First-principles data

Within r2SCAN, Cu3Pd2O5 [P42/m] is found to have a maximum local moment m_max of 0.58 μ_B, a μ_0M of 0.00 T and a ferromagnetic stabilization energy relative to the lowest competing magnetic order of -40 meV per magnetic atom.

Within PBE, GaCr4S8 [F-43m] is found to have a maximum local moment m_max of 2.23 μ_B, a μ_0M of 0.00 T, a magnitude of the spin polarisation P at the Fermi energy of 0.0 % and a ferromagnetic stabilization energy relative to the lowest competing magnetic order of -14 meV per magnetic atom.

Within r2SCAN+rVV10, Co(IO3)3 [R-3] is found to have a maximum local moment m_max of 2.95 μ_B, a μ_0M of 0.00 T and a ferromagnetic stabilization energy relative to the lowest competing magnetic order of -7 meV per magnetic atom.

Within r2SCAN+U, Sr4Mn3SnO12 [Im-3m] is found to have a maximum local moment m_max of 2.53 μ_B, a μ_0M of 0.00 T and a ferromagnetic stabilization energy relative to the lowest competing magnetic order of -38 meV per magnetic atom.

Fe2OsO6 [P-31m] was studied in r2SCAN+U, where its maximum local moment m_max equals 3.89 μ_B, its μ_0M equals 1.02 T, its magnitude of the spin polarisation P at the Fermi energy equals 100 % and its ferromagnetic stabilization energy relative to the lowest competing magnetic order equals 100 meV per magnetic atom.

Within r2SCAN+rVV10, CsNb6I11 [P6322] (remark: the magnetic order is undecided) is found to have a maximum local moment m_max of 0.57 μ_B, a μ_0M of 0.00 T and a ferromagnetic stabilization energy relative to the lowest competing magnetic order of -7 meV per magnetic atom.

Within r2SCAN, Mn3Fe5 [P4/mmm] is found to have a maximum local moment m_max of 3.50 μ_B, a μ_0M of 1.92 T and a magnitude of the spin polarisation P at the Fermi energy of 44 %.

LaMnCoSi2 [I-4m2] was studied in r2SCAN, where its maximum local moment m_max equals 3.26 μ_B, its μ_0M equals 0.00 T and its magnitude of the spin polarisation P at the Fermi energy equals 0.0 %.

Within r2SCAN, LiGd5Tl2N2 [P4/mmm] is found to have a maximum local moment m_max of 6.98 μ_B, a μ_0M of 0.00 T, a magnitude of the spin polarisation P at the Fermi energy of 0.0 % and a ferromagnetic stabilization energy relative to the lowest competing magnetic order of -15.7 meV per magnetic atom.

Co(OH)2 [P212121] was studied in r2SCAN, where its maximum local moment m_max equals 2.41 μ_B, its μ_0M equals 0.00 T and its ferromagnetic stabilization energy relative to the lowest competing magnetic order equals -47 meV per magnetic atom.

Within HSE06, Sm4MnFe3O12 [P21/c] (remark: 4f moments left out) is found to have a maximum local moment m_max of 3.96 μ_B, a μ_0M of 0.00 T and a ferromagnetic stabilization energy relative to the lowest competing magnetic order of -233 meV per magnetic atom.

Within PBE, MnFeCoRh [F-43m] is found to have a maximum local moment m_max of 3.35 μ_B, a μ_0M of 2.02 T, a magnitude of the spin polarisation P at the Fermi energy of 45 % and a ferromagnetic stabilization energy relative to the lowest competing magnetic order of 81 meV per magnetic atom.